Computed values

According to harmonic transition-state theory on RPBE//rev-vdW-DF2, the dissociation of adsorbed CH$_3$CH$_2$CO into adsorbed CH$_3$CHCO and H on Co(0001) has a log₁₀ of the forward rate constant k$_f$ (s⁻¹) at 200 °C of 5.8, a log₁₀ of the forward rate constant k$_f$ (s⁻¹) at 300 °C of 7.0, a log₁₀ of the forward rate constant k$_f$ (s⁻¹) at 400 °C of 7.9 and a log10 of the backward rate constant in site⁻¹ s⁻¹ at 300 °C and unit coverages of 8.5.
At the r2SCAN meta-GGA level, a Si₂Ge≡Si• defect at a HfO$_2$/SiO$_2$ dielectric on Si$_{0.75}$Ge$_{0.25}$(001) pseudomorphic to Si (d = 0.5 Å into Si$_{0.75}$Ge$_{0.25}$, measured from interface 1 (SiO$_2$ on the upper (001) face of Si$_{0.75}$Ge$_{0.25}$)) (remark: one site in one model; shallow levels aren't counted) shows a charge state with minimum formation energy at the Si$_{0.75}$Ge$_{0.25}$ VBM of 0.00 e and a lowest-energy charge state with the Fermi level at the Si$_{0.75}$Ge$_{0.25}$ CBM of -1 e.
According to HSE06 + Boltzmann transport with a constant relaxation time, D022 HfGa$_3$ (space group I4/mmm, No. 139) (at the r2SCAN equilibrium geometry) (remark: the same calculation in r2SCAN missed its lab check on Hall coefficients for a constant mean free path; the mean Hall coefficient's sign depends on the scattering that is assumed) has an ordinary low-field Hall coefficient R$_H$ for B ∥ a at 295 K (negative for electrons) of -0.588 ×10⁻¹⁰ m³/C, a low-field ordinary R$_H$ (295 K, H ∥ c) of 0.492 ×10⁻¹⁰ m³/C and a directionally averaged low-field Hall coefficient R$_0$ at T = 295 K of -0.228 ×10⁻¹⁰ m³/C.
According to r2SCAN+rVV10, the reaction O-Hf(OMe)3* + H2O + H2O → O-Hf(OH)(OMe)2* + MeOH + H2O (co-reactant's ligand exchange; following O-H* + Hf(OMe)4 → O-Hf(OMe)3* + MeOH; the grafted Hf is bonded to one O and one OH of the surface) on α-cristobalite SiO2(101) with 4.9 single silanols per nm² (1.63 nm² cell) has a TS bond distance H-O, shorter of the two bonds formed in the reaction of 1.14 Å, a TS bond distance H-O, longer of the two bonds formed in the reaction of 1.30 Å, a d(Hf–O) at the TS (bond formed) of 2.20 Å, a TS bond length of the shorter of the two O–H bonds that are cleaved of 1.13 Å, a transition-state interatomic distance of the O–H bond broken in the reaction, larger of two values of 1.28 Å and a transition-state interatomic distance of the Hf–O bond broken in the reaction of 2.17 Å.
At the r2SCAN meta-GGA level, monoclinic (P21/c) HfO2 with Sr on 6.25% of the cation sites and compensating vacancies on 3.12% of the O sites (clamped to the polar phase's (001) plane at -2% biaxial strain, in its own lowest orientation, one quasi-random Hf30Sr2O62 cell) (remark: not checked against measurements) shows a mean static k value at fixed strain of 17.5, an ε$_⊥$ at constant strain (long axis ∥ film normal, twofold axis in the film plane) of 15.5, a ⟨ε$_∞$⟩ of 4.48, a smallest eigenvalue of the static ε$_r$ tensor at zero strain change of 15.0, an ε$_2$^S (static, ε$_1$^S ≤ ε$_2$^S ≤ ε$_3$^S, principal values) of 18.0 and a largest eigenvalue of the static dielectric tensor at fixed strain of 19.6.
At the r2SCAN ΔSCF level, an O atom (neighbours Ga at 1.85 Å (which has 5 O), Ga at 1.85 Å (4 O), Ga at 1.98 Å (5 O)) in amorphous ternary oxide containing indium and gallium in a mole ratio of 1 to 2 (non-defective cell, melt-quench realization 2) (remark: not checked against measurements; a learned potential made the glass) shows a ΔBE(O 1s) relative to the O mean in the defect-free film of 0.25 eV.
At the CCSD(T)//PBE0-D3(BJ) level, the gas-phase reaction Ni(C2Me2)(CO)3 → Ni(C2Me2)(CO)2 + CO (C2Me2: 2-butyne) shows an enthalpy of bond dissociation at 298 K of 54.1 kJ mol⁻¹.
At the PBEsol + Boltzmann transport with a constant relaxation time level, B2 ZrRu (at the r2SCAN equilibrium geometry) (remark: the same calculation in r2SCAN missed its lab check on Hall coefficients for a constant mean free path) shows an ordinary Hall coefficient for ω$_{cτ}$ ≪ 1 at 295 K (R$_H$ < 0 for electrons) of 2.80 ×10⁻¹⁰ m³/C.
At the ωB97M-V//r2SCAN+rVV10 level, the TiBr$_4$ adsorption complex on OH-covered amorphous Al$_2$O$_3$, with 7.2 OH groups/nm² (not dissociated, surface concentration 0.90E14 cm-2) (remark: not checked against measurements; partly dissociated, with a bond stretched by over 18%; one small patch, and a learned potential made the glass; the surface is metastable, as it has a lower form; a bond of the surface opens) shows an adsorption energy, defined as E(adsorbate/surface) − E(surface) − E(free adsorbate) of -1.83 eV.
According to PBE0-D3(BJ), the gas-phase reaction NCCHO → HCN + CO (remark: the same calculation in ωB97M-V missed its lab check on main-group barriers) has an activation enthalpy of an individual reaction step at 298 K of 275.1 kJ mol⁻¹ and an Eyring activation entropy at 298 K and 1 bar (single step) of 22 J/(mol K).
At the PBEsol on r2SCAN+rVV10 geometries level, a freestanding (001)-oriented Hf$_{0.5}$Zr$_{0.5}$O$_2$ thin film 6 cation layers thick, cut from the ferroelectric orthorhombic Pca2_1 phase (slab with 1 HCl taken up per side in a 26 Å² cell, c as the polar axis, Hf planes alternating with Zr planes, positive/negative faces defined as cut) (remark: not checked against measurements; the film left that phase as it relaxed, and what it became depends on the search; rough, as the bare film leaves this phase) shows an energy of adsorption on the initially bare film, per HCl (negative when energetically favoured) of -1.596 eV.
At the rev-vdW-DF2 level, the reaction cyclo[C(CCH)CHCHCHCHCH]* → cyclo[C(CCH)CCHCHCHCH]* + H* on Mo(110) precovered with 10.7 O per nm² (1.12 nm² cell) (remark: this method missed its lab check on clean surfaces' barriers; the layer has a lower arrangement that the search missed; the layer rearranges into a higher form than its reference, and a lower one may exist; any barrier to entering the layer is left out) shows an apparent activation barrier, referenced to the gas-phase reactant of -2.30 eV.
According to ωB97M(2) with measured sublimation enthalpies and rev-vdW-DF2's formation energy of the solid, the reaction 1/2 [Al(N(CH3)2)3]2(g) + RhCp(CO)2(g) → RhAl(s) + CpH(g) + 3 CH3NCH2(g) + 2 CO(g) + H2(g) (remark: the same calculation in ωB97M-V missed its lab check) has a reaction enthalpy at 298 K of 4.13 eV.
At the r2SCAN with half a core hole level, an O atom (neighbours Ga at 1.86 Å (which has 4 O), Ga at 1.98 Å (4 O), Zn at 2.06 Å (4 O), Zn at 2.08 Å (4 O); 3.01 Å from the defect) at an O vacancy (charge 0; the missing O was bonded to 2 Ga and 1 Zn; nearest metals Ga at 1.3 Å, Ga at 1.7 Å, Zn at 2.3 Å, Ga at 3.1 Å and Zn at 3.1 Å) in amorphous 1:3:6 indium-gallium-zinc oxide (remark: such values missed their lab check; a learned potential made the glass) shows an O K-edge onset energy relative to that of the same atom in the defect-free cell of -0.03 eV and a change in oxygen K-edge X-ray absorption centroid energy from that of the same atom without the defect of -0.07 eV.
At the DFT (PBEsol) level, antipolar orthorhombic Hf$_{0.5}$Zr$_{0.5}$O$_2$ (space group Pbca) in which lanthanum and germanium substitute for 12.5% and 6.25% of the cations, respectively, and 3.12% of the oxygen sites are left empty to compensate (fully relaxed, single Hf$_{13}$Zr$_{13}$La$_4$Ge$_2$O$_{62}$ SQS) (remark: not checked against measurements) shows a calculated band gap (counting any defect levels) of 3.55 eV.
According to harmonic transition-state theory on RPBE//rev-vdW-DF2, the decomposition of the ZnO adsorbate to Zn and O adatoms on ruthenium (0001) (remark: no saddle, as the path falls straight to the products; a reactant or product has no intact minimum) has a log10 of the backward rate constant in site⁻¹ s⁻¹ at 300 °C and unit coverages of 7.9.
According to HSE06 on r2SCAN geometries, an In atom (bonded to 5 O at 2.10 to 2.18 Å) in low-density a-InGaZnO$_4$ (ρ = 4.75 g/cm³) (non-defective cell, melt-quench realization 6) (remark: such values missed their lab check, which had only other elements; a learned potential made the glass) has a ¹¹⁵In nuclear quadrupole coupling constant (C_Q) of 257 MHz.
At the DFT-LDA level, anatase TiO$_2$:Al,P (1 Al and 1 P at Ti sites, 8-formula-unit cell) (stress-free P1 structure, lowest-energy arrangement identified, parent anatase axes, a ≤ b) (remark: not checked against measurements) shows an a of 3.619 Å, a cell length b of 3.806 Å, a unit-cell edge length c of 9.541 Å, a volume per f.u. of 32.85 Å^3 and a maximum angular distortion of the unit cell from 90° of 1.1 deg.
At the r2SCAN+rVV10 level, a free-standing HfO$_2$ slab (parent phase: monoclinic P21/c, orientation: ($\bar{1}$11), cation layers: 6) (bare, doped with 1 N for O and 1 F for O per 44 Å² cell, dopants in the middle layers) (remark: not checked against measurements) shows a minimum F–N distance of 3.97 Å and an average bond vector change in regions remote from the dopants of 0.02 Å.
According to RPBE, the asymmetric 70° (1 $\bar{1}$ 0)/(5 $\bar{1}$ $\bar{1}$2) GB in C11b-WSi$_2$ (remark: not checked against measurements) has a grain boundary energy of 1.6 J m-2.
At the r2SCAN meta-GGA level, a chlorine dopant on a nitrogen site in GaAl$_7$N$_8$ (space group Cm, No. 8) (ordered alloy, Wyckoff 4b, NN: 3 Al + 1 Ga, d$_{avg}$ = 1.90 Å) shows a Cl–Al nearest-neighbour bond length for charge +2 of 2.26 Å, a chlorine displacement from the lattice site in the +2 charge state of 0.07 Å, a Cl–Al nearest-neighbour bond length for charge +1 of 2.25 Å, a chlorine displacement from the lattice site in the +1 charge state of 0.10 Å, a Cl–Al nearest-neighbour bond length for charge 0 of 2.24 Å and a chlorine displacement from the lattice site in the 0 charge state of 0.14 Å.
According to DFT (PBEsol), Mo on the Co site at the Σ11 (113)[1$\bar{1}$0] symmetric tilt grain boundary in fluorite CoSi$_2$ (1 solute atom per 0.94 nm²) (remark: not checked against measurements; the fracture surfaces are metastable) has a solute-induced change in the work of separation per solute atom in the Rice-Wang model, solute staying where cleavage leaves it (negative = embrittling) of 0.39 eV.
At the DD-RSH-CAM level, a cerium dopant on a gallium site in β-Ga$_2$O$_3$ (at the 4i position with 6 O nearest neighbours at 2.00 Å on average) (remark: a further charge may be stable; not checked against measurements) shows a maximum stable charge state of 1 e and a lower limit of the stable charge states of 0.00 e.
According to r2SCAN-D4//ωB97X-D3(BJ), the gas-phase dissociative ionization e⁻ + C2HCl3 → CHClCCl⁺ + Cl + 2 e⁻ (parent molecule: trichloroethylene) has an E$_{th}$ (thermochemical, 0 K) of 12.40 eV.